First-principles data

formula, symmetry, case, theory, remark, conduction-band effective mass [m₀]
SSe3Sn2, -, ultrathin sheet, DFT-PBEsol, doubtful, 0.32
orthorhombic Al3La2LuO9, #65, under 6 GPa, DFT-PBE, -, 0.53
monoclinic O5TiW, #9, biaxially strained by +0.8% in the (100) plane, PBE+U, -, 1.32
B-Ta2O5, C2/c, +6.75% shear strain between [001] and [010], DFT (r2SCAN), doubtful, 1.14